Hg4SeS3 in P-43m
functional: r²SCAN
bulk modulus B_0: 55 GPa

TiCu6Zn in Pmm2
functional: r2SCAN+rVV10
bulk modulus B_0: 157 GPa

Pd-Ga compound Pd2Ga in Pnma, orthorhombic
functional: r²SCAN
bulk modulus B_0: 166 GPa

Hf5NiSb3 in P63/mcm
functional: PBEsol
bulk modulus B_0: 135 GPa

AuBiSb (gold bismuth antimonide) in C2, monoclinic
functional: r2SCAN+rVV10
bulk modulus B_0: 56 GPa

Rb2SnI6 (rubidium hexaiodostannate) in Fm-3m, cubic
functional: r²SCAN
bulk modulus B_0: 11 GPa

Mg2PN3 in Cc
functional: r²SCAN
bulk modulus B_0: 159 GPa

Ca-Cu-Ga compound Ca3Cu3Ga8 in Immm, orthorhombic
functional: r²SCAN
bulk modulus B_0: 72 GPa

AgCuCdSiS4 in Pc
functional: r²SCAN
bulk modulus B_0: 70 GPa

C2SiV3 in P63/mmc, hexagonal
functional: r²SCAN
bulk modulus B_0: 237 GPa

Na2LaCu2Te4 in C2/m
functional: r2SCAN+rVV10
bulk modulus B_0: 25 GPa

B2BaO7Sb2 in R32, rhombohedral
functional: r2SCAN+rVV10
bulk modulus B_0: 85 GPa

TiTa2C3 (titanium tantalum carbide) in Immm, orthorhombic
functional: r²SCAN
bulk modulus B_0: 315 GPa

AsCsSe2 in P21/c, monoclinic
functional: r2SCAN+rVV10
bulk modulus B_0: 16 GPa

CaHfO7Si2 in C2, monoclinic
functional: r²SCAN
bulk modulus B_0: 152 GPa

Sr2Ru3O10 (strontium ruthenium oxide) in P-1, triclinic
functional: r²SCAN
bulk modulus B_0: 75 GPa